| compound | system | functional | total energy per atom referenced to zero strain [meV/atom] | mean in-plane stress (negative in compression) [GPa] |
|---|---|---|---|---|
| alpha-Mg₂C₃ | -1.2% biaxial strain in the (001) plane | PET-OMat-S (machine-learned potential) | 2.236 | -2.216 |